[r²SCAN+U+rVV10] NiSb3O6 in Cmmm: net magnetic moment μ = 0.0 μB per atom
[r²SCAN] InGeO in P2/m: net magnetic moment μ = 0.0 μB per atom
[r²SCAN] In2NbO3 in P21/c: net magnetic moment μ = 0.0 μB per atom
[r²SCAN] Ge3 La1 Sc2 in P21: net magnetic moment μ = 0.0 μB per atom
[r²SCAN] Ga3 Lu1 O6 in Pbca: net magnetic moment μ = 0.0 μB per atom
[r²SCAN] MgCu2Ag in P3m1: net magnetic moment μ = 0.0 μB per atom
[r²SCAN+rVV10] Be1 Sb2 in R-3m: net magnetic moment μ = 0.0 μB per atom
[r²SCAN] B1 Ir1 Y1 in Pbca: net magnetic moment μ = 0.0 μB per atom
[r²SCAN] LuMgFe4Si4 in P4/mmm: net magnetic moment μ = 0.9 μB per atom
[r²SCAN+rVV10] MnTa9Nb2S6 in Pma2: net magnetic moment μ = 0.2 μB per atom
[r²SCAN] Pd1 Te2 in P63mc: net magnetic moment μ = 0.0 μB per atom
[r²SCAN] Ca5 P4 V1 in Pmc21: net magnetic moment μ = 0.0 μB per atom
[r²SCAN] MgGa2C2 in P-6: net magnetic moment μ = 0.0 μB per atom
[r²SCAN] Al2 O5 Rh1 in C2/c: net magnetic moment μ = 0.0 μB per atom
[r²SCAN] Ga1 Ni2 Ta3 in Fd-3m: net magnetic moment μ = 0.0 μB per atom
[r²SCAN] NaLi2TlCd4Co2S8 in P-3m1: net magnetic moment μ = 0.0 μB per atom
[r²SCAN] Cu3 Mo1 in P3: net magnetic moment μ = 0.0 μB per atom
[r²SCAN+rVV10] Bi2 Ir1 O7 in Cmmm (remark: the magnetic order is undecided): net magnetic moment μ = 0.1 μB per atom
[r²SCAN] Cr1 O6 Y2 in P-1: net magnetic moment μ = 0.0 μB per atom
[r²SCAN] Al1 Er2 In1 La2 Mg2 in P-4m2 (remark: 4f moments left out): net magnetic moment μ = 0.0 μB per atom
[r²SCAN+rVV10] La2 O7 W1 in P1: net magnetic moment μ = 0.0 μB per atom
[PBEsol] Al5 Mn8 V11 in C2/m: net magnetic moment μ = 0.2 μB per atom
[r²SCAN] Ga3 Pt1 Zr4 in Amm2: net magnetic moment μ = 0.0 μB per atom
[r²SCAN] Hf1 O1 in P-62m: net magnetic moment μ = 0.0 μB per atom